Simulation summary

Q: What does PBEsol give for hexagonal V2IrC [P6_3/mmc, no. 194]?
A: The elastic modulus C33 is 588.9 GPa, the elastic modulus C44 is 146.3 GPa, the VRH Poisson's ratio is 0.264, the polycrystalline longitudinal sound velocity is 6.769 km s⁻¹, the transverse wave speed cT in a polycrystalline solid is 3.834 km s⁻¹ and the Debye temperature from elastic constants is 567.4 K.

Task: estimate the HSE06 result for rhombohedral Hf5NbN6 [R32, no. 155].
Answer: elastic modulus C33 599.0 GPa, elastic modulus C44 134.1 GPa and VRH Poisson's ratio 0.244